Within r2SCAN, La₂NiPtGe₄ in C2/m ((2,2) superlattice) is found to have a mean Ni–neighbor distance (5 nearest neighbors) of 2.409 Å and a mean Pt–neighbor distance (5 nearest neighbors) of 2.520 Å.